Computed values

According to HSE06, HgReCl$_6$ (P$\bar{3}$1c, no. 163) has a calculated lowest direct bandgap of 2.56 eV.
At the r2SCAN+rVV10 level, AuGaSiO$_5$ (Pmma, no. 51) shows a ΔE$_f$ of -1.8 eV per atom.
According to r²SCAN, the (010) surface plane of CsAgBr$_2$ (Cmcm, no. 63) has a specific surface energy of 0.1 J/m2.
According to PBEsol, Ti$_2$TaVN$_6$ (P4mm, no. 99) has a volume per atom of 14 A^3/atom.
According to r2SCAN+U+rVV10, V3O7 (P21/m) has a volume per atom of 14 A^3/atom.
At the r2SCAN+rVV10 level, SnWO$_5$ (Pnna, no. 52) shows a ΔE$_f$ of -2.1 eV per atom.
According to r²SCAN, Sr2Ca2NiMnNb2O12 (Cc) has a largest atom-resolved magnetic moment of 2.46 μ_B, a magnetic polarization J of 0.00 T and an energetic preference for ferromagnetism over the lowest-lying alternative ordering of -2 meV per magnetic atom.
According to r²SCAN, Ga5TiO4 (P21/c) has a magnetization M of 0.0 μB/atom.
According to r²SCAN, the (110) surface of Cu3PSe4 (Pmn21) has an IP of 4.8 eV.
According to r²SCAN, NaFe$_4$N$_4$ (R$\bar{3}$m, no. 166) has a ΔE$_f$ of -0.1 eV per atom.
According to r²SCAN, Na$_2$SnOsO$_6$ (P$\bar{1}$, no. 2) has a volume per atom of 13 A^3/atom.
At the r2SCAN+rVV10 level, Pt$_2$Ga$_2$Te$_5$ (P$\bar{3}$m1, no. 164) shows a ρ of 8.12 g/cc, an energy relative to competing phases of 28 meV per atom, an energy of cohesion of 3.85 eV per atom and a DOS at the Fermi level of 0.15 per eV per atom.
According to r²SCAN, manganese(II) sulfide (Ibam, no. 72) has a ρ of 3.30 g/cc and an energy of cohesion of 4.10 eV per atom. Experiment gives MnS (Fm-3m) a cohesive energy of 773.7 kJ/mol (298 K). Experiment gives MnS (α, cubic, Fm-3m) a density of 4 g/cm³ (298 K).
At the HSE06 level, NaMoSi$_2$O$_6$ (P$\bar{1}$, no. 2) shows a calculated E$_{gap}$ of 3.8 eV.
At the r²SCAN level, Zn$_3$MnVN$_4$ (P2, no. 3) shows a ΔE$_f$ of -0.5 eV per atom.
According to r2SCAN+rVV10, IrO(AsO$_4$) (P$\bar{1}$, no. 2) has a magnetization M of 0.0 μB/atom.
According to r²SCAN, VCo2Ir (P4/mmm) has a G of 130 GPa and an E-modulus of 327 GPa.
At the r²SCAN level, MnFe$_2$Ir (P4/mmm, no. 123) shows a magnetization M of 0.5 μB/atom.
According to r²SCAN, CoNiIr$_3$In$_2$ (P1, no. 1) has a ΔE$_f$ of -0.1 eV per atom.
At the r²SCAN level, Ge$_2$ReO$_6$ (P$\bar{3}$1m, no. 162) shows a ρ of 8.00 g/cc and an energy of cohesion of 5.24 eV per atom.
According to r²SCAN, Ti$_4$Mn$_6$GeSi (P$\bar{3}$m1, no. 164) has a ΔE$_f$ of -0.3 eV per atom.
According to r²SCAN, AgTiNbO$_5$ (Cm, no. 8) has a ρ of 5.60 g/cc, an energy relative to competing phases of 66 meV per atom and an energy of cohesion of 6.01 eV per atom.
At the r²SCAN level, the (013) surface plane of V$_2$PdAu$_2$ (Immm, no. 71) shows a specific surface energy of 1.7 J/m2.
According to r²SCAN, ZrGe$_2$N$_4$ (R$\bar{3}$m, no. 166) has a volume per atom of 13 A^3/atom.
At the r²SCAN level, KNaRu$_2$O$_6$ (P4/mmm, no. 123) shows a ΔE$_f$ of -1.3 eV per atom.
At the HSE06 level, Ca$_2$AlAsO$_6$ (P2$_1$/c, no. 14) shows a calculated E$_{gap}$ of 4.7 eV.
At the r2SCAN+U level, BiWO$_4$ (C2/m, no. 12) shows a compression modulus of 112 GPa.
According to r2SCAN+rVV10, Te$_2$S$_5$ (P2/c, no. 13) has a volume per atom of 28 A^3/atom.
According to r²SCAN, RaSnWO$_6$ (P$\bar{1}$, no. 2) has a calculated E$_{gap}$ of 2.3 eV.
At the r²SCAN level, MgGa$_2$TiO$_6$ (P$\bar{1}$, no. 2) shows an energy relative to competing phases of 29 meV per atom and an energy of cohesion of 5.56 eV per atom.
At the r²SCAN level, InTaF$_3$ (P1, no. 1) shows a ΔE$_f$ of -2.5 eV per atom.
According to r²SCAN, Cr$_2$ZnGe (P2$_1$3, no. 198) has a volume per atom of 15 A^3/atom.